Computed values

We ran revTPSS on intermetallic FeCo6 (R-3, No. 148) and found that its theoretical bandgap is 0.00 eV.

We ran rev-vdW-DF2 on HfCoSi (F-43m) and found that its theoretical bandgap is 0.00 eV.

We ran HSE06 on ScInN2 (R-3m) and found that its theoretical bandgap is 2.16 eV.

We ran r2SCAN+rVV10 on TaW2ZrSe8 (tantalum tungsten zirconium selenide) (Pmm2, No. 25) and found that its theoretical bandgap is 0.00 eV.